First-principles data

Task: estimate the r2SCAN on HSE06 geometries result for an As substitutional on O (AsO) in beta-gallium sesquioxide in C2/m (charge +2, spin 1/2, on the O site with 3 Ga at a mean 1.91 Å, about C1 symmetry, nucleus: Ga with 5 O at 1.91 to 2.07 Å and 1 As at 2.48 Å, 2.48 Å from the atom with the most spin) (remark: this charge is never the stable one; the isotropic part lacks core polarization; in a test radical the isotropic part was over 25% off the all-electron value).
Answer: isotropic hyperfine parameter a(⁶⁹Ga) 212 MHz and ⁶⁹Ga anisotropic hyperfine parameter b (A∥ = a + 2b) 18.1 MHz

Q: What does HSE give for an interstitial Fe atom (Fe<sub>i</sub>) in wurtzite gallium mononitride (charge +1, spin 3/2, about C3v symmetry, nucleus: Ga with 4 N at 1.94 to 1.95 Å, 3.83 Å from the atom with the most spin, mean of 3 alike) (remark: the isotropic part lacks core polarization)?
A: The isotropic hyperfine parameter a(⁶⁹Ga) is -0.43 MHz and the ⁶⁹Ga anisotropic hyperfine parameter b (A∥ = a + 2b) is 0.33 MHz.

Q: What does HSE give for a Li substitutional on Zn next to a N substitutional on O (LiZn–NO) in monoclinic indium gallium zinc oxide in P2/m (Ga and Zn ordered in rows, charge +3, spin 1/2, on the O site with 2 Ga and 2 Zn at a mean 1.99 Å, about C1 symmetry, nucleus: Ga with 5 O at 1.84 to 2.11 Å, 2.67 Å from the atom with the most spin) (remark: the isotropic part lacks core polarization)?
A: The isotropic hyperfine parameter a(⁶⁹Ga) is 54.1 MHz and the ⁶⁹Ga anisotropic hyperfine parameter b (A∥ = a + 2b) is 3.59 MHz.